## Ca3TaO6 (#12)
rSCAN results
average DOS within approximately ±0.2 eV of the Fermi level: 0.976 states/eV per atom

## Cu3Bi (#139)
HSE06 results
average DOS within approximately ±0.2 eV of the Fermi level: 0.282 states/eV per atom
average Fermi velocity: 10.13 10⁵ m/s

## Ti4PtGa (#97), (110) plane strained biaxially by +1.6%
PBEsol results
average DOS within approximately ±0.2 eV of the Fermi level: 1.280 states/eV per atom
strain-induced change in total energy: 2.509 meV/atom
half-trace of the in-plane stress tensor (compression negative): 1.612 GPa

## In3Te4 (#166), uniaxial [0001] strain of +3%
r2SCAN results
average DOS within approximately ±0.2 eV of the Fermi level: 0.189 states/eV per atom

## Zr6FeBi2 (#189)
LAK results
average DOS within approximately ±0.2 eV of the Fermi level: 0.848 states/eV per atom

## Fe3CoAl4 (#123), at p = 8 GPa
LDA results
average DOS within approximately ±0.2 eV of the Fermi level: 0.880 states/eV per atom
electron spin polarization in an energy window around EF: -56.88 %
maximum site-projected spin moment: 0.648 μB

## AuPd2CuSn2 (#156)
r2SCAN results
average DOS within approximately ±0.2 eV of the Fermi level: 0.299 states/eV per atom

## Pd3Se4 (#12)
r2SCAN+rVV10 results
average DOS within approximately ±0.2 eV of the Fermi level: 0.447 states/eV per atom

## Ce2O3 (#164)
r2SCAN results
remark: doubtful: the cells may be in different spin or electronic states, so their differences needn't come from the stated change
average DOS within approximately ±0.2 eV of the Fermi level: 1.445 states/eV per atom

## Ga2TeS (#123), at p = 1 GPa
PBEsol results
average DOS within approximately ±0.2 eV of the Fermi level: 0.339 states/eV per atom
average Fermi velocity: 9.066 10⁵ m/s

## Cs2Sc2Bi2S (#139)
r2SCAN-L results
average DOS within approximately ±0.2 eV of the Fermi level: 0.277 states/eV per atom

## Ta2SnTe4 (#44)
PBEsol results
average DOS within approximately ±0.2 eV of the Fermi level: 0.241 states/eV per atom

## Nb5W (#123)
SCAN+rVV10 results
average DOS within approximately ±0.2 eV of the Fermi level: 1.144 states/eV per atom

## Ti2Ni3Cu3 (R32)
r2SCAN results
average DOS within approximately ±0.2 eV of the Fermi level: 0.480 states/eV per atom

## LuYTl6 (#123), applied [100]–[001] shear of +1.5%
PBEsol results
average DOS within approximately ±0.2 eV of the Fermi level: 0.432 states/eV per atom
strain-induced change in total energy: 0.518 meV/atom
stress in shear: 0.445 GPa

## KMnOSe (P4/nmm)
PBEsol results
remark: not the ground state
average DOS within approximately ±0.2 eV of the Fermi level: 0.612 states/eV per atom
electron spin polarization in an energy window around EF: 97.45 %
maximum site-projected spin moment: 3.796 μB